When a Li-for-Cu substitution in CuAu-ordered copper indium disulfide in P-4m2 (1 in 8) is calculated with DFT-r2SCAN, the cell length a is 3.940 Å, the lattice parameter c is 5.509 Å, the average bond length at the dopant site (4 nearest neighbors) is 2.406 Å and the change in cell volume per atom is 0.751 %.
When a (100)-cut slab of ZnIn8 (about 10 Å thick ({110} on the underlying cubic axes)) is calculated with DFT-PBEsol, the cell length a is 4.471 Å, the b lattice parameter is 9.841 Å, the mean nearest-neighbour (NN) spacing is 3.051 Å and the out-of-plane distance between the outermost atoms is 8.332 Å.
When Sr15CaSb4As4 in Imm2 is calculated with DFT-r2SCAN, the cell length a is 10.73 Å, the b lattice parameter is 10.74 Å and the lattice parameter c is 15.27 Å.
We ran DFT-r2SCAN on a Se-for-Cl substitution in YbH2O2Cl in P21/m (1 in 4) and found that its cell length a is 6.283 Å, its b lattice parameter is 3.577 Å, its lattice parameter c is 6.763 Å, its average bond length at the dopant site (3 nearest neighbors) is 2.254 Å and its change in cell volume per atom is 6.564 %.
We ran r2SCAN+rVV10 on W2SeTe3 in Cm and found that its cell length a is 28.71 Å, its b lattice parameter is 3.477 Å, its lattice parameter c is 6.019 Å, its mass per unit volume is 9.368 g/cm³, its mean nearest-neighbour (NN) spacing is 2.628 Å and its conventional unit-cell parameter β is 101.9 °.
We ran DFT-r2SCAN on a Sb-for-Se substitution in Co3Se4 (tricobalt tetraselenide) in I41/amd (1 in 16) and found that its cell length a is 6.945 Å, its lattice parameter c is 9.847 Å, its average bond length at the dopant site (4 nearest neighbors) is 2.499 Å and its change in cell volume per atom is 1.223 %.
When a C-for-N substitution (site 1 of 2) in Zr4N3 in P-1 (1 in 12) is calculated with DFT-r2SCAN, the cell length a is 3.268 Å, the b lattice parameter is 5.625 Å, the lattice parameter c is 5.652 Å, the average bond length at the dopant site (6 nearest neighbors) is 2.299 Å and the change in cell volume per atom is 0.695 %.
We ran DFT-r2SCAN on a Cs-for-Rb substitution in RbK2IrH6 in Fm-3m (1 in 4) and found that its cell length a is 8.560 Å, its average bond length at the dopant site (6 nearest neighbors) is 2.622 Å and its change in cell volume per atom is 2.167 %.